## bare CoSi2(111), ending in a Si-Co-Si trilayer, O atom (bonded to 2 Si of the surface) of reacted O3 (split into 2 × O (on Si) and O (on Co and Si)), coverage 0.91 per nm²
PBEsol ΔSCF on r²SCAN+rVV10 geometries results
remark: its lab check passed, but had no case like this; other products may be lower
O 1s binding energy (referenced to the Fermi level, calibrated to one measured line): 531.09 eV

## a-Al$_{2}$O$_{3}$ (7.2 F/nm²), surface O atom (bonded to 3 Al; 3.7 Å below the adsorbate-free surface's top heavy atom) beside intact adsorbed AlMe3, surface concentration Γ = 0.90 nm⁻²
HSE06 ΔSCF on r²SCAN+rVV10 geometries results
remark: its lab check passed, but had no case like this; one small patch, and a learned potential made the glass; the surface is metastable, as it has a lower form; partly dissociated, with a bond stretched by over 18%; at best metastable, as a reacted form is lower; a bond of the surface opens
O 1s XPS binding energy referred to the vacuum level of the surface before adsorption and calibrated to a single measured peak: 537.47 eV
O 1s BE shift from the substrate signal: -0.25 eV

## non-crystalline InGaZnO$_{4}$ carrying 6.9 OH per nm² of surface, surface O atom (bonded to H and Ga; donating an H bond to O; level with the surface's top heavy atom)
PBEsol ΔSCF on r²SCAN+rVV10 geometries results
remark: its lab check passed, but had no case like this; one small patch, and a learned potential made the glass; the surface is metastable, as it has a lower form
O 1s binding energy (referenced to the vacuum level, calibrated to one measured line): 536.08 eV
O 1s BE shift from the substrate signal: 1.43 eV

## hydroxylated m-HfO$_{2}$($\bar{1}$11) slab with 2.3 singly coordinated and 2.3 bridge-bonded OH groups per nm² of surface, surface O atom (bonded to H and Hf, and to Hf of the adsorbate; 0.1 Å above the adsorbate-free surface's top heavy atom) beside the adsorbed product of the step O-H* + HfCl4 → O-HfCl3* + HCl, surface concentration Γ = 0.76 nm⁻²
PBEsol ΔSCF on r²SCAN+rVV10 geometries results
remark: its lab check passed, but had no case like this; the product may have lower forms
O 1s XPS binding energy referred to the vacuum level of the surface before adsorption and calibrated to a single measured peak: 537.22 eV
O 1s BE shift from the substrate signal: 1.87 eV

## Si(100)-(2×1) slab with one OH at the same end of every dimer in a row and one H at the opposite end, surface O atom (bonded to H and Si, and to Zr of the adsorbate; donating an H bond to N; level with the adsorbate-free surface's top heavy atom) beside intact adsorbed Zr(NMe2)4, surface concentration Γ = 0.85 nm⁻²
r²SCAN ΔSCF on r²SCAN+rVV10 geometries results
remark: its lab check passed, but had no case like this; at best metastable, as a reacted form is lower
O 1s XPS binding energy referred to the vacuum level of the surface before adsorption and calibrated to a single measured peak: 536.43 eV

## adsorbate-free Mo (110) facet, O atom (in C6H5CoO; bonded to C, and to 2 Mo of the surface) of the adsorbed product of the step CoCp(CO)2 → Co(C5H5)(CO)* + CO*, surface concentration Γ = 0.89 nm⁻²
PBEsol ΔSCF on r²SCAN+rVV10 geometries results
remark: its lab check passed, but had no case like this; the product may have lower forms
O 1s binding energy (referenced to the Fermi level, calibrated to one measured line): 531.39 eV

## (2×2)-O_fcc/Ir(111) at θ_O = 0.25, surface O atom (bonded to H, and to Si of the adsorbate; 2.0 Å above the adsorbate-free surface's top heavy atom) beside reacted SiH2Cl2 (split into ClHSi (on Ir and O), OH (with O from the slab, with no bond to the surface) and Cl (on Ir)), surface concentration Γ = 0.98 nm⁻²
PBEsol ΔSCF on r²SCAN+rVV10 geometries results
remark: its lab check passed, but had no case like this; other products may be lower
O 1s binding energy (referenced to the Fermi level, calibrated to one measured line): 531.26 eV

## α-cristobalite SiO$_{2}$(101) slab with single (Q3) silanols at a coverage of 4.9 nm⁻², O atom (in Cl3MoO; bonded to Mo) of the adsorbed product of the step O-H* + MoOCl4 → O-MoOCl3* + HCl, surface concentration Γ = 0.61 nm⁻²
PBEsol ΔSCF on r²SCAN+rVV10 geometries results
remark: its lab check passed, but had no case like this; the product may have lower forms; less sure, as electrons probably drifted into a level that the hole pulls down
O 1s XPS binding energy referred to the vacuum level of the surface before adsorption and calibrated to a single measured peak: 538.39 eV
O 1s BE shift from the substrate signal: 0.45 eV

## pristine AlN(10$\bar{1}$0), O atom (in C5H7O2; bonded to C, and to Al of the surface; O-C 1.41 Å, O-surface Al 1.76 Å) of reacted acetylacetone (enol) (split into C5H7O2 (on Al and N) and H (on N)), surface concentration Γ = 1.08 nm⁻²
HSE06 ΔSCF on r²SCAN+rVV10 geometries results
remark: its lab check passed, but had no case like this; other products may be lower
O 1s XPS binding energy referred to the vacuum level of the surface before adsorption and calibrated to a single measured peak: 535.29 eV

## hydroxylated wurtzite ZnO(0001) (5.6 bridging OH/nm²), O atom (in HOZn; bonded to H and Zn, and to Zn of the surface; accepting an H bond from O) of the adsorbed product of the step O-ZnEt* + H2O → O-Zn(OH)* + C2H6 (earlier: ZnEt2 binds at O-H and loses Et as C2H6), surface concentration Γ = 0.92 nm⁻²
r²SCAN ΔSCF on r²SCAN+rVV10 geometries results
remark: its lab check passed, but had no case like this; the slab has an unscreened polarization field; the slab's own field lowers the top's lines by roughly 0.2 eV against the substrate's; the product may have lower forms
O 1s XPS binding energy referred to the vacuum level of the surface before adsorption and calibrated to a single measured peak: 534.58 eV
O 1s BE shift from the substrate signal: 1.30 eV
initial-state contribution to the O 1s core-level shift relative to the substrate peak: 0.20 eV

## H/Ru(0001) (1 ML, fcc hollow), O atom (in HO2; bonded to O, and to 2 Ru of the surface) of reacted O2 (turned into HO2 (with H from the slab, on Ru)), surface concentration Γ = 0.99 nm⁻²
RPBE ΔSCF on r²SCAN+rVV10 geometries results
remark: other products may be lower
O 1s binding energy (referenced to the Fermi level, calibrated to one measured line): 531.32 eV

## hydroxylated anatase TiO$_{2}$(001) slab with 4.7 terminally bound OH per nm² of surface, surface O atom (bonded to Ti, and to Hf of the adsorbate; accepting an H bond from O; 0.2 Å above the adsorbate-free surface's top heavy atom) beside reacted HfCp(NMe2)3 (turned into C11H24HfN3 (with H from the slab, on O)), surface concentration Γ = 0.78 nm⁻²
HSE06 ΔSCF on r²SCAN+rVV10 geometries results
remark: its lab check passed, but had no case like this; the real surface's full reconstruction is left out; other products may be lower
O 1s XPS binding energy referred to the vacuum level of the surface before adsorption and calibrated to a single measured peak: 535.22 eV
O 1s BE shift from the substrate signal: -0.54 eV

## monoclinic HfO$_{2}$(010) sandwiched between TiN(001) electrodes with an excess of 3.7 O atoms/nm², O atom (bonded to 3 Hf at 2.08 to 2.27 Å; 2.3 Å from the defect's centre; 4.7 Å into the monoclinic HfO2(010) from the electrode's outer plane) at an O vacancy (4.3 Å into the monoclinic HfO2(010) from the electrode's outer plane) in a stack
r²SCAN ΔSCF results
remark: atoms' shifts narrowly missed their lab check; one small model of the interface; includes a wider rearrangement of the stack; the oxide's binding energies are probably too high
O 1s binding energy relative to the Fermi level, calibrated to one measured line: 530.91 eV

## orthorhombic Hf$_{0.5}$Zr$_{0.5}$O$_{2}$ thin film between (111)-oriented TiN electrodes, with 5.6 additional oxygen atoms per square nanometer, O atom (bonded to 3 Ti at 2.10 to 2.40 Å and 2 Zr at 2.17 to 2.32 Å; 2.9 Å from the defect's centre; 1.5 Å outside the electrode's outer plane that the polarization points away from) at F on O's site (1.3 Å outside the electrode's outer plane that the polarization points away from) in a stack
LAK ΔSCF on r²SCAN geometries results
remark: atoms' shifts narrowly missed their lab check; one small model of the interface; the oxide has a head-to-head domain wall; the oxide's binding energies are probably too high
O 1s binding energy relative to the Fermi level, calibrated to one measured line: 531.43 eV

## amorphous HfO2 and amorphous SiO2 between TiN(001) electrodes with 1.7 more O per nm², O atom (bonded to 1 Ti at 1.96 Å and 2 Hf at 2.00 to 2.13 Å; 2.7 Å from the defect's centre; 1.9 Å into the amorphous HfO2 from the electrode's outer plane) at interstitial F (1.8 Å into the amorphous HfO2 from the electrode's outer plane) in a stack
PBEsol ΔSCF on r²SCAN geometries results
remark: atoms' shifts narrowly missed their lab check; one small model of the interface; includes a wider rearrangement of the stack; the oxide's binding energies are probably too high
O 1s binding energy relative to the Fermi level, calibrated to one measured line: 530.50 eV

## amorphous Al$_{2}$O$_{3}$ sandwiched between TaN(001) electrodes with 4.8 additional O atoms/nm², O atom (bonded to 1 Al at 1.73 Å and 1 Ta at 1.85 Å with an angle of 129°; 1.9 Å into the amorphous Al2O3 from the electrode's outer plane) in a stack
r²SCAN ΔSCF results
remark: atoms' shifts narrowly missed their lab check; one small model of the interface; the stack has a lower, rebuilt form; the oxide's binding energies are probably too high
O 1s binding energy relative to the Fermi level, calibrated to one measured line: 530.48 eV

## (0001) face of hexagonal-phase La$_{2}$O$_{3}$ after hydroxylation, with OH at an areal density of 10.0 nm⁻², O atom (in ClMoO2; bonded to Mo) of the adsorbed product of the step O-H* + MoO2Cl2 → O-MoO2Cl* + HCl, surface concentration Γ = 0.83 nm⁻²
HSE06 ΔSCF on r²SCAN+rVV10 geometries results
remark: its lab check passed, but had no case like this; one of several forms of this termination; the surface is metastable, as it has a lower form; the product may have lower forms; a little less sure, as it converged slowly
O 1s XPS binding energy referred to the vacuum level of the surface before adsorption and calibrated to a single measured peak: 534.63 eV

## adsorbate-free W (110) facet, O atom (bonded to H and C, and to W of the surface; donating an H bond to O) of intact adsorbed acetylacetone (enol), surface concentration Γ = 0.88 nm⁻²
RPBE ΔSCF on r²SCAN+rVV10 geometries results
remark: its lab check passed, but had no case like this
O 1s binding energy (referenced to the Fermi level, calibrated to one measured line): 532.81 eV

## pristine NiSi(010) in the Pnma setting with b as the smallest lattice parameter, O atom (bonded to C) of intact adsorbed CO, surface concentration Γ = 0.89 nm⁻²
PBEsol ΔSCF on r²SCAN+rVV10 geometries results
remark: its lab check passed, but had no case like this; the thin slab distorts; the surface is metastable, as it has a lower form
O 1s binding energy (referenced to the Fermi level, calibrated to one measured line): 532.80 eV